Computed values

Sc3CrGa3Ge2 in P-62m by DFT (r2SCAN) → abs(C_Q) for Cr 7.53 MHz, position of the highest-frequency peak in the chromium NQR spectrum 3.77 MHz, principal EFG component V_zz at the Ga site -8.44 ×10²¹ V/m², EFG asymmetry parameter η at the Ga site 0.35, abs(C_Q) for Ga 34.9 MHz, position of the highest-frequency peak in the gallium NQR spectrum 17.8 MHz
Zr3CoNiPdAl3 in P-6 by DFT (r2SCAN) → abs(C_Q) for Co 80.7 MHz, position of the highest-frequency peak in the cobalt NQR spectrum 17.3 MHz, principal EFG component V_zz at the Ni site 3.56 ×10²¹ V/m², EFG asymmetry parameter η at the Ni site 0.02, abs(C_Q) for Ni 13.9 MHz, position of the highest-frequency peak in the nickel NQR spectrum 6.97 MHz
RbKSiTe2Se in C2/m by r2SCAN+rVV10 → abs(C_Q) for K 1.12 MHz, position of the highest-frequency peak in the potassium NQR spectrum 0.614 MHz, principal EFG component V_zz at the Si site -2.94 ×10²¹ V/m², EFG asymmetry parameter η at the Si site 0.66, principal EFG component V_zz at the Se site 30.3 ×10²¹ V/m², EFG asymmetry parameter η at the Se site 0.15
Au2ZnAl in P4mm by DFT (r2SCAN) → abs(C_Q) for Al 8.92 MHz, position of the highest-frequency peak in the aluminum NQR spectrum 2.68 MHz
Zr2Ta3Fe in R-3m by DFT (r2SCAN) → abs(C_Q) for Ta 559 MHz, position of the highest-frequency peak in the tantalum NQR spectrum 109 MHz, principal EFG component V_zz at the Fe site -1.69 ×10²¹ V/m², EFG asymmetry parameter η at the Fe site 0.00
C12H8N2O6S in Pmn2_1 by r2SCAN+rVV10 → abs(C_Q) for S 1.47 MHz, position of the highest-frequency peak in the sulfur NQR spectrum 0.745 MHz
C8H9BrN2O in P2_1 by r2SCAN+rVV10 → abs(C_Q) for Br 541 MHz, position of the highest-frequency peak in the bromine NQR spectrum 271 MHz
KLa2CuS4 in Cmcm by r2SCAN+rVV10 → abs(C_Q) for La 7.57 MHz, position of the highest-frequency peak in the lanthanum NQR spectrum 1.62 MHz, principal EFG component V_zz at the Cu site -1.31 ×10²¹ V/m², EFG asymmetry parameter η at the Cu site 0.62, abs(C_Q) for Cu 6.96 MHz, position of the highest-frequency peak in the copper NQR spectrum 3.70 MHz